Simulation summary

formula  case  method  remark  result
reaction MoO(OH)I2* + H* → MoOI2* + H2O* on the Mo(110) surface  -  harmonic transition-state theory on optB88-vdW//rev-vdW-DF2  the same calculation in rev-vdW-DF2 missed its lab check on barriers; only an estimate, as no saddle converged; further bonds break past the saddle  log10 of the forward rate constant in s⁻¹ (200 °C, per site at unit coverages) -2.5; log10 of the forward rate constant in s⁻¹ (300 °C, per site at unit coverages) 0.3; log10 of the forward rate constant in s⁻¹ (400 °C, per site at unit coverages) 2.2; log10 of the backward rate constant in s⁻¹ (300 °C, per site at unit coverages) 10.5
reaction CH2C(O)O* + O* → CHC(O)O* + OH* on the Rh(211) surface  -  harmonic transition-state theory on RPBE//rev-vdW-DF2  -  log10 of the forward rate constant in s⁻¹ (200 °C, per site at unit coverages) -3.6; log10 of the forward rate constant in s⁻¹ (300 °C, per site at unit coverages) -0.8; log10 of the forward rate constant in s⁻¹ (400 °C, per site at unit coverages) 1.2; log10 of the backward rate constant in s⁻¹ (300 °C, per site at unit coverages) -0.6
the reaction HCHO* → HCO* + H* on Ni-terminated δ-Ni2Si(100) (axes b < a < c)  -  harmonic transition-state theory on RPBE//rev-vdW-DF2  -  log10 of the forward rate constant in s⁻¹ (200 °C) 11.1; log10 of the forward rate constant in s⁻¹ (300 °C) 11.4; log10 of the forward rate constant in s⁻¹ (400 °C) 11.6; log10 of the backward rate constant in s⁻¹ (300 °C, per site at unit coverages) 9.3; log10 of the reaction probability per collision from the gas (300 °C) -2.2
dissociation of adsorbed EtCpH into adsorbed EtCp and H on Ru(10-11)  EtCpH: 1-ethylcyclopentadiene  harmonic transition-state theory on rev-vdW-DF2  this method missed its lab check on barriers  log10 of the forward rate constant in s⁻¹ (200 °C) 11.0; log10 of the forward rate constant in s⁻¹ (300 °C) 11.5; log10 of the forward rate constant in s⁻¹ (400 °C) 11.8; log10 of the backward rate constant in s⁻¹ (300 °C, per site at unit coverages) 4.7; log10 of the reaction probability per collision from the gas (300 °C) 0.0
elementary step Mo(NH3)(PF3)* → Mo(PF3)* + NH3* on the Mo/N termination of β-Mo2N(001)  -  harmonic transition-state theory on optB88-vdW//rev-vdW-DF2  the same calculation in rev-vdW-DF2 missed its lab check on barriers  log10 of the forward rate constant in s⁻¹ (200 °C) 8.5; log10 of the forward rate constant in s⁻¹ (300 °C) 9.2; log10 of the forward rate constant in s⁻¹ (400 °C) 9.7
CC(O)O(a) → CO2(a) + C(a) on the iridium (211) surface  -  harmonic transition-state theory on rev-vdW-DF2  this method missed its lab check on barriers  log10 of the forward rate constant in s⁻¹ (200 °C) 3.1; log10 of the forward rate constant in s⁻¹ (300 °C) 5.1; log10 of the forward rate constant in s⁻¹ (400 °C) 6.4; log10 of the backward rate constant in s⁻¹ (300 °C, per site at unit coverages) 3.8
surface reaction MoH2_ads + H_ads → MoH_ads + H2_ads on Si-terminated tetragonal MoSi2(112)  -  harmonic transition-state theory on r2SCAN+rVV10//rev-vdW-DF2  the same calculation in rev-vdW-DF2 missed its lab check on barriers; probably too high; only an estimate, as no saddle converged  log10 of the forward rate constant in s⁻¹ (200 °C, per site at unit coverages) 3.7; log10 of the forward rate constant in s⁻¹ (300 °C, per site at unit coverages) 6.0; log10 of the forward rate constant in s⁻¹ (400 °C, per site at unit coverages) 7.5; log10 of the backward rate constant in s⁻¹ (300 °C, per site at unit coverages) 12.4
the reaction (Cp)* → cyclo[CCHCHCHCH]* + H* on Al/Sc-terminated Al3Sc(111)  -  harmonic transition-state theory on rev-vdW-DF2  this method missed its lab check on barriers  log10 of the forward rate constant in s⁻¹ (200 °C) -2.6; log10 of the forward rate constant in s⁻¹ (300 °C) 0.1; log10 of the forward rate constant in s⁻¹ (400 °C) 2.0; log10 of the backward rate constant in s⁻¹ (300 °C, per site at unit coverages) 0.6
rearrangement of adsorbed Ta(NH)I2 to adsorbed Ta(HI)NI on the N-terminated (10-11) surface of ε-TaN  -  harmonic transition-state theory on r2SCAN+rVV10//rev-vdW-DF2  the same calculation in rev-vdW-DF2 missed its lab check on barriers  log10 of the forward rate constant in s⁻¹ (200 °C) -15.3; log10 of the forward rate constant in s⁻¹ (300 °C) -10.2; log10 of the forward rate constant in s⁻¹ (400 °C) -6.7; log10 of the backward rate constant in s⁻¹ (300 °C) 7.0
splitting of chemisorbed CH3N(CH3)CH2CH2NCH3 into adsorbed CH3N(CH3)CH2CH2NCH2 and a hydrogen adatom on Si-terminated CoSi2(111)  -  harmonic transition-state theory on rev-vdW-DF2  this method missed its lab check on barriers  log10 of the forward rate constant in s⁻¹ (200 °C) 1.4; log10 of the forward rate constant in s⁻¹ (300 °C) 3.5; log10 of the forward rate constant in s⁻¹ (400 °C) 5.0; log10 of the backward rate constant in s⁻¹ (300 °C, per site at unit coverages) 6.3
reaction cyclo[CH(SiH3)CHCHCHCH]* → (Cp)* + SiH3* on Si/Ti-terminated C54-TiSi2(131) (axes a < b < c)  -  harmonic transition-state theory on rev-vdW-DF2  this method missed its lab check on barriers  log10 of the forward rate constant in s⁻¹ (200 °C) 7.3; log10 of the forward rate constant in s⁻¹ (300 °C) 8.4; log10 of the forward rate constant in s⁻¹ (400 °C) 9.2; log10 of the backward rate constant in s⁻¹ (300 °C, per site at unit coverages) -3.0; log10 of the reaction probability per collision from the gas (300 °C) 0.0
reaction cyclo[CH2CH2CH2CHCH2CH2CHCH]* → cod* + H* on Si-terminated IrSi(011) (axes b < a < c)  cod: 1,5-cyclooctadiene  harmonic transition-state theory on r2SCAN+rVV10//rev-vdW-DF2  the same calculation in rev-vdW-DF2 missed its lab check on barriers  log10 of the forward rate constant in s⁻¹ (200 °C) 3.2; log10 of the forward rate constant in s⁻¹ (300 °C) 4.9; log10 of the forward rate constant in s⁻¹ (400 °C) 6.1; log10 of the backward rate constant in s⁻¹ (300 °C, per site at unit coverages) 6.5